Calculated properties

Ba3SrNb2O9 [P-3m1, no. 164], under uniaxial strain of +3% in the [11-20] direction, other dimensions fixed by r²SCAN → lowest optical phonon at the zone centre (negative if imaginary) -103.6 cm⁻¹, mean electronic relative permittivity 4.179, long-wavelength refractive index (mean over directions) 2.044
K3H2F [I4/mmm, no. 139] by HSE → theoretical band gap 5.1 eV
Cs3La3Te2S4 [P1, no. 1] by MACE-MPA-0 (machine-learned potential) → formation energy -1.7 eV per atom
MgFeO2 [P4/mmm, no. 123] by LDA → density of states within about 0.2 eV of the Fermi level 0.711 states/eV per atom, mean Fermi velocity 2.315 10⁵ m/s, spin polarisation near the Fermi level -62.39 %, largest spin moment on one atom 3.373 μB
Ga5As3Sb2 [Imm2, no. 44] by HSE → theoretical smallest direct gap 0.705 eV [expt.: GaAs0.6Sb0.4 (alloy, F-43m): band gap = 0.95 eV (298 K, E0 transition; flash-evaporated films and bulk samples, optical measurement)]
Au2BrI [P-421m, no. 113] by r²SCAN+D3(BJ) → lowest optical phonon at the zone centre (negative if imaginary) 19.52 cm⁻¹
Na2Pb2S3 [C2/m, no. 12] by GGA-PBEsol (remark: without LO-TO splitting) → highest zone-center phonon frequency 251 cm⁻¹
lonsdaleite-type Sn by rSCAN → density of states within about 0.2 eV of the Fermi level 0.028 states/eV per atom
InGa5BAs7 [R3m, no. 160], [0001] axis strained uniaxially by -3% by r²SCAN → mean transverse strain 0.653 %
Y2CuIn [Fm-3m, no. 225] by LDA → elastic constant C44 38.77 GPa, Poisson's ratio (Hill average) 0.329, longitudinal speed of sound in a polycrystal 4.200 km/s, transverse speed of sound in a polycrystal 2.120 km/s, elastic Debye temperature 251.2 K
HfPdAgZn [F-43m] by PET-OMAD-S (machine-learned potential) → formation energy -0.4 eV per atom
Ga4Al4TeSe7 [P3m1, no. 156] by PET-MAD-S 1.6+D3(BJ) (machine-learned potential) → shear modulus (Hill average) 18.00 GPa, Young's modulus (Hill average) 44.99 GPa, elastic constant C11 95.43 GPa, elastic constant C12 25.79 GPa, elastic constant C13 9.64 GPa, elastic constant C33 31.83 GPa
La3CoSn [Pm-3m, no. 221] by LDA (remark: without LO-TO splitting) → highest zone-center phonon frequency 152 cm⁻¹
Rh4Bi4Se3S [R3, no. 146], under uniaxial strain of +1.6% in the [11-20] direction, other dimensions fixed by r²SCAN → mean distance to the nearest neighbour 2.590 Å, shortest distance from Se to its first shell of neighbours 2.555 Å, longest distance from Se to its first shell of neighbours 2.759 Å
PtAu5 [C2/m, no. 12] by GGA-PBEsol (remark: without LO-TO splitting) → highest zone-center phonon frequency 164 cm⁻¹
Ca2Pt3Cu [R-3m, no. 166] by LDA → density of states within about 0.4 eV of the Fermi level 0.495 states/eV per atom
CrAsSiO [P4/nmm, no. 129] by r²SCAN → formation energy -0.7 eV per atom
P2S3 [Pnma, no. 62] by HSE06+D3(BJ) → mean electron effective mass 0.51 electron masses
Co2PdPt5 [I4/mmm, no. 139] by MACE-MPA-0 (machine-learned potential) → volume 15 Å³ per atom
In2Ga3As4Bi [I-4m2, no. 119] by r²SCAN → volume 27 Å³ per atom
Cu5Mg [R32, no. 155] by GGA-PBEsol → formation energy 0.0 eV per atom
Rb2NaAgTiS4 [C222, no. 21], cell parameters taken from Rb2NaAgTiSe4 by LDA → theoretical band gap 1.7 eV
Sc2BaSnO6 [R3] by LAK → theoretical band gap 3.9 eV
Ti4CoIrAl4 [P-1, no. 2] by r²SCAN (remark: doubtful: the cells may be in different spin or electronic states, so their differences needn't come from the stated change) → volume 15 Å³ per atom
SrLaNO [R3m] by r²SCAN (remark: without LO-TO splitting) → highest zone-center phonon frequency 470 cm⁻¹
In2AlGaTe3Se [Cm, no. 8] by LDA (remark: doubtful: it includes the strain energy of another functional's geometry) → formation energy -0.3 eV per atom
Heusler CrFe2Ga [Fm-3m] by GGA-PBEsol → net magnetic moment 0.3 μB per atom [expt.: saturation moment per atom = 0.65 μB (L2_1)]
SrTiN2 [R-3m, no. 166] by rev-vdW-DF2 (remark: doubtful: it includes the strain energy of another functional's geometry) → formation energy -1.3 eV per atom
Cd2HgS2Te [P3m1, no. 156] by GGA-PBEsol (remark: without LO-TO splitting) → highest zone-center phonon frequency 284 cm⁻¹
stannite Ag2CdGeSe4 [I-42m, no. 121] by HSE (remark: doubtful: it includes the strain energy of another functional's geometry) → formation energy -0.4 eV per atom
CsO3 [P21, no. 4], cell parameters taken from RbO3 by r²SCAN → lowest optical phonon at the zone centre (negative if imaginary) -95.03 cm⁻¹
BaCd2S3 [Immm, no. 71] by HSEsol → mean electron effective mass 0.17 electron masses